| crystal | system | method | remark | result |
|---|---|---|---|---|
| amorphous HfO2 with 6.7 OH per nm², carrying the product of Ru(tmm)(CO)3 → Ru(tmm)(CO)2* + CO | reaction Ru(tmm)(CO)2* + H2 → Ru(tmm)(CO)2(H2) (which leaves the surface), lateral cell area: 1.19 nm² | r2SCAN+rVV10 | not checked against measurements; one patch of a glass that a learned potential made; the reference surface relaxed to a lower form | transition-state energy relative to the separated reactants 0.57 eV; reaction energy from the separated reactants to the adsorbed products -0.02 eV; net reaction energy with reactants and products at infinite separation 0.67 eV; desorption energy E_des of the gas-phase product 0.69 eV |
| hydroxylated hexagonal La2O3(0001), with 10.0 OH per nm² | MoO2Cl2 adsorbed, 1.20 nm² cell | r2SCAN+rVV10 | not checked against measurements; includes a surface proton's move; the slab has a lower form; the surface has many forms, and lower ones may exist | adsorption energy for molecular (undissociated) adsorption, negative if favourable -3.17 eV |
| bare Ru(0001) surface | reaction AlEt3 → AlEt2* + Et* (AlEt3 = triethylaluminium) at a full inhibitor layer of butanethiol (bound by BuSH → C4H9S* + ½ H2; 5.7 per nm²), 1.57 nm² slab cell, gas phase at 10 Pa | transition-state theory on rev-vdW-DF2//r2SCAN+rVV10 | not checked against measurements; from a constrained structure, not a true saddle; the final products' energy is unknown; the inhibitors move aside, over an unknown barrier; with estimated vibrations | log10(r_net / s⁻¹) per site at 150 °C, competing reactions neglected -42.6; log10(r_net / s⁻¹) per site at 250 °C, competing reactions neglected -35.0; log10(r_net / s⁻¹) per site at 350 °C, competing reactions neglected -29.8 |
| bare Cu(110) surface | tricarbonyl(trimethylenemethane)ruthenium adsorbed, lateral cell area: 1.08 nm² | transition-state theory on optB88-vdW//r2SCAN+rVV10 | not checked against measurements; the adsorbed molecule has a nearly broken bond | kB T² d ln k_des/dT for molecular desorption at 250 °C 2.06 eV; log10 of the rate constant for non-dissociative desorption in s⁻¹ at 150 °C -5.9; log10 of the rate constant for non-dissociative desorption in s⁻¹ at 250 °C -1.2; log10 of the rate constant for non-dissociative desorption in s⁻¹ at 350 °C 2.0; log10 of the rate constant for non-dissociative desorption in s⁻¹ at 450 °C 4.3 |